Calculated properties

Compound; Symmetry; Case; Theory; Remark; Result
alpha-cristobalite SiO2 (101) surface carrying 4.9 × 10¹⁴ single silanols/cm²; -; "band of the bend of OH bonded to Si (mixed with the Si-O stretch of O bonded to Ru and Si; motion of the slab's own bonds; the 2nd highest in wavenumber of 3 such; one mode per cell) at the reacting site after the step O-Ru(C5H5)(CO)2* + H2O → O-Ru(OH)(CO)2* + CpH (earlier: RuCpEt(CO)2 binds at O-H and loses Et as C2H6), lateral cell size 1.6 nm²"; r2SCAN+rVV10; "such values missed their lab check in r2SCAN+rVV10; the product may have lower forms"; band position (harmonic approximation) 1021 1/cm
uncovered (110) face of molybdenum; -; band of the antisymmetric C-H stretch of CH3 bonded to Mo and Si (2 modes per cell) at the reacting site after the step SiHMe3 → SiMe3* + H*, lateral cell size 1.1 nm²; r2SCAN+rVV10; "such values missed their lab check in r2SCAN+rVV10; the product may have lower forms"; "intensity-weighted average harmonic wavenumber 3097 1/cm; Morse estimate of the anharmonic vibrational wave number 2967 1/cm; vibrational wavenumber in the harmonic approximation with hydrogen exchanged for deuterium 2295 1/cm"
Ru(0001), with a quarter layer of O in hcp hollows (2×2); -; "band of the C-H stretch of CH2 bonded to C and Ru (the higher in wavenumber of 2 such; one mode per cell) at the reacting site after the step Pt(MeCp)Me3 → C9H15Pt* + H* (Pt(MeCp)Me3 dissociates at a C-H bond of the ring's methyl), 1.0 nm² cell"; GGA-PBEsol; "such values missed their lab check in r2SCAN+rVV10; the product may have lower forms"; band position (harmonic approximation) 2933 1/cm
Si(100)-(2×1), with one NH2 and one H on each dimer, and every NH2 on the same side of the row; -; "gain peak (mostly the antisymmetric C-H stretch of CH3 bonded to N; the lower in wavenumber of 2 such) in the infrared difference spectrum (after less before, reacting groups only, field normal to the surface, 20 cm-1 line width) of the step N-H* + Hf(NEtMe)4 → N-Hf(NEtMe)3* + HNEtMe, 1.2 nm² cell"; r2SCAN+rVV10; the product may have lower forms; band position (harmonic approximation) 2970 1/cm
wurtzite GaN; P63mc; P on N's site next to interstitial F, charge -1, Cs symmetry, local vibrational mode: the 2nd highest of 9, mostly of atoms other than the defect's F; HSE06 at r2SCAN's lattice; the structure may be metastable in r2SCAN; harmonic wavenumber ν̃ 800 1/cm
bixbyite In2O3; Ia-3; Ge on In's site next to N on O's site, charge +3, C1 symmetry, local vibrational mode: the 2nd highest of 2, mainly a stretch of Ge-N; HSE06 at r2SCAN's lattice; its lab check passed, but had no case like this; harmonic wavenumber ν̃ 696 1/cm
bare Ir(111); -; band of the antisymmetric C-H stretch of CH3 bonded to C (4 modes per cell) at the reacting site before the step ZnEt* → Zn* + Et* (earlier: ZnEt2 dissociates at its bond to Et), 1.0 nm² cell; rev-vdW-DF2; such values missed their lab check in r2SCAN+rVV10; intensity-weighted average harmonic wavenumber 2951 1/cm
amorphous InGaZnO4 surface with 6.9 OH groups per nm²; -; "band of the antisymmetric W-F stretch of F bonded to W (mixed with the Ga-O stretch of OH bonded to Ga and In; 2 modes per cell) at the reacting site after the step O-H* + O-WF5* → (O)2WF4* + HF (earlier: WF6 binds at O-H and loses F as HF), lateral cell size 1.2 nm²"; rev-vdW-DF2; "such values missed their lab check in r2SCAN+rVV10; one small patch, and a learned potential made the glass; the product may have lower forms"; intensity-weighted average harmonic wavenumber 532 1/cm
fluorinated α-Al2O3(0001), with 15.3 bridging F per nm²; -; "band of the Al-F stretch of F bonded to two Al (mixed with the symmetric Al-F stretch of F bonded to two Al; motion of the slab's own bonds; 20 modes per cell), lateral cell size 1.4 nm²"; rev-vdW-DF2; such values missed their lab check in r2SCAN+rVV10; intensity-weighted average harmonic wavenumber 635 1/cm
β-Si3N4(0001) with 6.0 NH2 and 6.0 NH per nm²; -; "band of the free N-H stretch of hydrogen-bonded NH2 bonded to Hf and Si (the higher in wavenumber of 2 such; one mode per cell) at the reacting site before the step N-H* + N-Hf(NH2)3* → (N)2Hf(NH2)2* + NH3 (earlier: HfCl4 binds at N-H and loses Cl as HCl, then NH3 replaces the grafted group's Cl with NH2, releasing HCl (three times)), 1.5 nm² cell"; GGA-PBEsol; such values missed their lab check in r2SCAN+rVV10; band position (harmonic approximation) 3468 1/cm
cubic scandium oxide; Ia-3; H_i-H_i, charge 0, C1 symmetry, local vibrational mode: the 3rd highest of 4, mainly a rattling of the whole H2 molecule; HSE06 at r2SCAN's lattice; the structure may be metastable in r2SCAN; harmonic wavenumber ν̃ 891 1/cm
hexagonal lanthanum oxide; P-3m1; Si_La-Sr_La, charge 0, C1 but nearly Cs symmetry, local vibrational mode: the 2nd highest of 4; r²SCAN; its lab check passed, but had no case like this; "harmonic wavenumber ν̃ 849 1/cm; harmonic wavenumber for ²⁸Si → ³⁰Si isotopic substitution at the Si atom of the defect 836 1/cm"
germanium-I; -; P_Ge-O_i, at the measured lattice, charge +1, Cs symmetry, local vibrational mode: the highest of 4, shared by the defect's O and P; HSE06; -; harmonic frequency calculated in the 64-atom host supercell with one k-point 1023 1/cm